We ran r2SCAN+rVV10 on Sr$_6$Sb$_2$ON (Fm$\bar{3}$m) and found that its states at Fermi level with spin-orbit coupling is 0.22 per eV per atom.
We ran r2SCAN on SrAu$_2$Ga$_2$Sn (P$\bar{3}$m1) and found that its states at Fermi level with spin-orbit coupling is 0.37 per eV per atom.
When Sr2IrSnN (P4/mmm) is calculated with r2SCAN, the states at Fermi level with spin-orbit coupling is 0.65 per eV per atom.
We ran r2SCAN+rVV10 on La$_3$As$_2$Te (P$\bar{3}$m1) and found that its states at Fermi level with spin-orbit coupling is 0.28 per eV per atom.
We ran r2SCAN on La$_2$Pt$_3$ZnAl$_4$ (P$\bar{4}$m2) and found that its states at Fermi level with spin-orbit coupling is 0.63 per eV per atom and its cohesive energy with spin-orbit coupling is 4.92 eV/atom.
We ran r2SCAN on ZrNi$_4$Sn (F$\bar{4}$3m) and found that its states at Fermi level with spin-orbit coupling is 0.84 per eV per atom.
When Ta$_2$Al$_4$C$_5$ (R$\bar{3}$m) is calculated with r2SCAN, the states at Fermi level with spin-orbit coupling is 0.13 per eV per atom and the cohesive energy with spin-orbit coupling is 6.48 eV/atom.
When Ca$_2$Pt$_2$Sn$_3$ (C2/m) is calculated with r2SCAN, the states at Fermi level with spin-orbit coupling is 0.41 per eV per atom.